DFT results

## niobium cobalt germanide (NbCoGe) (space group P4/nmm, tetragonal)
BEEF-vdW results
formation energy: -0.4 eV/atom

## TiNbZn2 intermetallic (space group P4/mmm, tetragonal), +1% uniaxial strain along [100]
HSE06 results
calculated band gap: 0.0 eV

## InGa2AlP3N (space group Pmm2, orthorhombic)
r2SCAN results
density: 4.335 g/cm³
mean distance to the nearest neighbour: 2.216 Å
lattice constant a: 3.714 Å
lattice constant b: 7.645 Å
lattice constant c: 5.236 Å
mean distance from N to its 4 nearest neighbours: 2.052 Å

## Nb3Pd intermetallic (space group Cmmm, orthorhombic)
SCAN+rVV10 results
density of states within about 0.4 eV of the Fermi level: 0.862 states/eV per atom

## Ti2W3C2N3 (space group P3m1, trigonal)
PBEsol results
remark: without LO-TO splitting
highest zone-center phonon: 741 cm-1

## Zn4SSeTe2 (space group Cm, monoclinic)
r²SCAN+D3(BJ)-ATM results
formation energy: -0.7 eV/atom

## chalcopyrite MgSiN2, +3% biaxial strain in the (001) plane, other dimensions held
HSE06 results
calculated band gap: 4.7 eV
experimental value: unstrained MgSiN2 (Pna21): band gap = 5.6 eV (X-ray emission and absorption)

## Zn2Cl3Br (space group Pmm2, orthorhombic)
LDA (VWN) results
calculated band gap: 2.7 eV